{"formula": "PbCd₄S₅", "sg": "I4/mmm", "xc": "DFT (LDA)", "formation enthalpy [eV atom⁻¹]": -0.58}
{"formula": "WMoSi4", "sg": "I41/amd", "xc": "MACE-MPA-0 (machine-learned potential)", "formation enthalpy [eV atom⁻¹]": -0.44}
{"formula": "MnP2FeO6", "sg": "R3", "xc": "PW91", "remark": "doubtful: it includes the strain energy of another functional's geometry", "formation enthalpy [eV atom⁻¹]": -1.52}
{"formula": "Si₂As₂O", "sg": "Cmc2₁", "xc": "DFT-r2SCAN", "remark": "doubtful: it includes the strain energy of another functional's geometry", "formation enthalpy [eV atom⁻¹]": -0.73}
{"formula": "LiAgSnSb₂", "sg": "P4̄m2", "xc": "PET-OMat-S (machine-learned potential)", "formation enthalpy [eV atom⁻¹]": -0.15}
{"formula": "TiSSe", "case": "sheet", "xc": "RPBE", "formation enthalpy [eV atom⁻¹]": -1.16}
{"formula": "InMgBiH₆", "sg": "P3m1", "xc": "DFT-PBEsol", "formation enthalpy [eV atom⁻¹]": 0.28}
{"formula": "Mg5S3Se2", "sg": "R3m", "xc": "DFT-r2SCAN", "remark": "doubtful: it includes the strain energy of another functional's geometry", "formation enthalpy [eV atom⁻¹]": -1.58}